trigonal Cs₂CeHoSe₄ (#164) / r²SCAN+rVV10 / electron DOS effective mass 0.96 mₑ / effective density of states for electrons at T = 300 K 2.4e+19 per cm³ / ΔE to next CB (same spin) 0.14 eV / separation between E_c↑ and E_c↓ 0.09 eV / hole eff. mass 36 mₑ / m*_DOS,h 12 mₑ
C8H12N6O4 (P21/c) / r²SCAN+rVV10 / electron DOS effective mass 5.5 mₑ / effective density of states for electrons at T = 300 K 3.2e+20 per cm³ / E_CB2 − E_CB1 0.00 eV / hole eff. mass 15 mₑ / m*_DOS,h 8.2 mₑ / valence band effective density of states N_v at 300 K 5.9e+20 per cm³
monoclinic ThB₁₂H₁₂ (#9) / DFT (r2SCAN) / electron DOS effective mass 4.5 mₑ / effective density of states for electrons at T = 300 K 2.4e+20 per cm³ / ΔE to next CB (same spin) 0.05 eV / hole eff. mass 6.6 mₑ / m*_DOS,h 5.6 mₑ / valence band effective density of states N_v at 300 K 3.3e+20 per cm³
monoclinic Ba₂GdBiO₆ (#12) / DFT (r2SCAN) / electron DOS effective mass 0.49 mₑ / effective density of states for electrons at T = 300 K 8.7e+18 per cm³ / ΔE to next CB (same spin) 1.05 eV / hole eff. mass 2.4 mₑ / m*_DOS,h 4.3 mₑ / valence band effective density of states N_v at 300 K 2.2e+20 per cm³
hexagonal Rb₂KBi (#194) / r²SCAN+rVV10 / electron DOS effective mass 0.11 mₑ / effective density of states for electrons at T = 300 K 9.7e+17 per cm³ / E_CB2 − E_CB1 1.99 eV / hole eff. mass 3.0 mₑ / m*_DOS,h 8.9 mₑ / valence band effective density of states N_v at 300 K 6.6e+20 per cm³
triclinic CsBiCuF₆ (#1) / DFT (r2SCAN) / electron DOS effective mass 7.1 mₑ / effective density of states for electrons at T = 300 K 4.8e+20 per cm³ / ΔE to next CB (same spin) 2.45 eV / separation between E_c↑ and E_c↓ 2.51 eV / m*_DOS,h 18 mₑ / valence band effective density of states N_v at 300 K 2e+21 per cm³
trigonal PmPdSbO₆ (#163) / DFT (r2SCAN) / electron DOS effective mass 8.4 mₑ / effective density of states for electrons at T = 300 K 6.1e+20 per cm³ / E_CB2 − E_CB1 0.01 eV / hole eff. mass 4.9 mₑ / m*_DOS,h 15 mₑ / valence band effective density of states N_v at 300 K 1.4e+21 per cm³
monoclinic Zn₂AsPO₇ (#8) / DFT (r2SCAN) / electron DOS effective mass 0.40 mₑ / effective density of states for electrons at T = 300 K 6.3e+18 per cm³ / E_CB2 − E_CB1 3.82 eV / hole eff. mass 1.6 mₑ / m*_DOS,h 2.0 mₑ / valence band effective density of states N_v at 300 K 6.9e+19 per cm³